According to r²SCAN, ScNi4P3 (P4/mmm, No. 123) (remark: metallic, and in good metals electrons carry most of the heat) has a ratio of bulk to shear moduli (K/G) of 2.40, a speed of sound (longitudinal) of 6.71 km/s, a speed of sound (transverse waves) of 3.48 km/s, a Debye velocity of 3.89 km/s, a Debye temperature θD of 500 K and a theoretical minimum κL of 1.4 W m⁻¹ K⁻¹.
At the r²SCAN level, Ti2PtCuGa2 (P-6m2, No. 187) (remark: metallic, and in good metals electrons carry most of the heat) shows a ratio of bulk to shear moduli (K/G) of 2.10, a speed of sound (longitudinal) of 5.23 km/s, a speed of sound (transverse waves) of 2.82 km/s, a Debye velocity of 3.15 km/s, a Debye temperature θD of 381 K and a theoretical minimum κL of 1.0 W m⁻¹ K⁻¹.